DFT results

formula  space group  system  theory  remark  result
wurtzite AlN  -  tin hopping between interstitial positions, charge state +4  r2SCAN  r2SCAN's barrier changed by -0.40 eV from the smaller supercell to the larger, so it may not be converged in the cell's size; In r2SCAN a form with the displaced host atom further from the guest, or the host further rearranged, lies up to 0.5 eV below the lowest compact form; this method missed its lab check  (0 0 1) in-plane migration barrier 2.61 eV
rock salt MgO  -  copper hopping between interstitial positions, charge state +1  CCSD(T) embedded in RPA+  this method missed its lab check  3D migration barrier 0.34 eV
4H-SiC  -  zirconium hopping between interstitial positions, charge state +4  RPA+ on r²SCAN's orbitals  this method missed its lab check  (0 0 1) in-plane migration barrier 2.00 eV
BaAu₂P₄  Fddd  migration of the barium vacancy, ion charge: 2, path: the easiest  HSE06 on a learned potential's paths  -  barrier height for migration 2.48 eV
Si3N4  -  Zr migration by the interstitial mechanism, β-phase, charge +2, unpaired electrons: 2  RPA+ on HSE06's orbitals  this method missed its lab check  energy barrier to migration along [0 0 1] 0.70 eV
rutile TiO₂  -  migration of the Hf_Ti–Vac_Ti pair, charge state -4  r2SCAN  this method missed its lab check  energy barrier to migration along [0 0 1] 2.37 eV
wurtzite ZnO  P6₃mc  magnesium hopping between interstitial positions, charge state +2  r2SCAN  -  energy barrier for migration within the (0 0 1) plane 0.90 eV; upper bound on the 3D migration barrier 1.00 eV
ordered zinc blende InGaAs₂  P-4m2  migration of the Te_As–Vac_As pair, charge state +2  r2SCAN  The guest and the vacancy have formal charges of one sign, so they may repel, and be kept together only by the definition; In r2SCAN, at the highest saddle, a mostly filled level lies 0.22 eV above the host's conduction edge, so with that method's gap the defect may not hold this charge there  energy barrier for migration within the (0 0 1) plane 2.53 eV; upper bound on the 3D migration barrier 2.72 eV